Simulation summary

| Formula | Space group | Case | Theory | Remark | Result |
|---|---|---|---|---|---|
| Cd2SeS | P-4m2 | As substituting for Se (site 2 of 2), 1 in 6 | PW91 | doubtful | total magnetic moment per cell 0.333 Bohr magnetons; largest on-site spin moment 0.151 Bohr magnetons |
| InGa₂Al₃As₅P | Cm | - | PET-OMat-S (machine-learned potential) | - | G_H 36.62 GPa; Hill-averaged Young's modulus 92.13 GPa; highest Γ-point phonon frequency of the simulation cell 408.2 1/cm; ΔE_mix vs. Cm InGa₂Al₃As₆ and Cm InGa₂Al₃P₆ 1.649 meV atom⁻¹ |
| Ge-I | - | As_Ge, 3.12% As-doped | rev-vdW-DF2 | - | density of states N(E) averaged over approximately E_F ± 0.4 eV 0.160 states/eV per atom |
| ε-ZrH₂ | I4/mmm | neutral Bᵢ, periodic cell with 24 atoms | r2SCAN meta-GGA | - | maximum atomic displacement in the host lattice 0.111 Å |